DFT results

| compound | symmetry | system | method | result | experiment |
|---|---|---|---|---|---|
| Hf3CdHg2Ga6 | C2/m | under an applied pressure of 6 GPa | r2SCAN | lattice constant a 9.853 Å; lattice constant b 5.906 Å; lattice constant c 7.091 Å; density 11.83 g/cm³; mean distance to the nearest neighbour 2.859 Å; shortest distance from Hg to its first shell of neighbours 2.869 Å | - |
| CsRb2MnO4 | I-42m | under an applied pressure of 0.5 GPa | HSE06 | lattice constant a 6.707 Å; lattice constant c 7.654 Å; density 4.079 g/cm³; mean distance to the nearest neighbour 2.136 Å; shortest distance from Cs to its first shell of neighbours 3.184 Å; longest distance from Cs to its first shell of neighbours 3.861 Å | - |
| Be4Mg2SeTe5 | Cm | at 1 GPa | r2SCAN | lattice constant a 13.65 Å; lattice constant b 4.089 Å; lattice constant c 11.76 Å; density 4.506 g/cm³; mean distance to the nearest neighbour 2.424 Å; shortest distance from Te to its first shell of neighbours 2.394 Å | - |
| ZnAl2Se4 | R-3m | +3% biaxial strain in the (0001) plane | HSE06+D3 | lattice constant a 3.956 Å; lattice constant c 38.16 Å; density 4.193 g/cm³; mean distance to the nearest neighbour 2.403 Å; shortest distance from Al to its first shell of neighbours 2.297 Å; longest distance from Al to its first shell of neighbours 2.497 Å | unstrained ZnAl2Se4 (I-4): density = 4.37 g/cm³ (direct experimental density, not x-ray) |
| YLuAl2O6 | P-3m1 | -1% uniaxial strain along [1-100] | r2SCAN | lattice constant a 3.390 Å; lattice constant c 11.48 Å; density 5.975 g/cm³; mean distance to the nearest neighbour 1.924 Å; shortest distance from Al to its first shell of neighbours 1.814 Å; longest distance from Al to its first shell of neighbours 1.968 Å | - |
| KBaHgSb | F-43m | - | r2SCAN | lattice constant a 8.315 Å; density 5.762 g/cm³; mean distance to the nearest neighbour 3.601 Å | - |
| UCo4Sn | F-43m | +1.5% uniaxial strain along [111] | r2SCAN | lattice constant a 6.900 Å; density 11.98 g/cm³; mean distance to the nearest neighbour 2.544 Å; shortest distance from Co to its first shell of neighbours 2.386 Å; longest distance from Co to its first shell of neighbours 2.496 Å; mean transverse strain -0.493 % | - |
| Np | P4/nmm | +1.2% biaxial strain parallel to (001) | r2SCAN | lattice constant a 4.625 Å; lattice constant c 3.438 Å; density 21.40 g/cm³; mean distance to the nearest neighbour 2.540 Å; shortest distance from Np to its first shell of neighbours 2.540 Å; longest distance from Np to its first shell of neighbours 2.540 Å | unstrained Np (β (Ad), P4/nmm): a = 4.9, c = 3.39 Å (form stable at 278-540 C); unstrained Np (β, tetragonal, P4/nmm): density = 19.4 g/cm³ (high-temperature phase) |